r2SCAN meta-GGA predicts that the (101) surface of Tm2Mn3Si5 (P4/mnc) (ending in Tm2Si2 over 2 Si) has a tensile surface stress averaged over directions of 0.8 N/m.
r2SCAN meta-GGA gives Sr$_{3}$Pd$_{2}$Ag$_{2}$Ge$_{4}$ (114) (Immm) (outermost layer Ge, subsurface Ge and SrAg) a tensile surface stress averaged over directions of 0.2 N/m.
r2SCAN meta-GGA predicts that YZr$_{3}$Ir$_{2}$ (010) (Pmc2$_{1}$) (outermost layer Y, subsurface ZrIr) has a tensile surface stress averaged over directions of 1.7 N/m.
r²SCAN+rVV10 predicts that SrSnF$_{4}$ (001) (P4/nmm) (outermost layer Sn, subsurface 2 F) has a tensile surface stress averaged over directions of 0.0 N/m.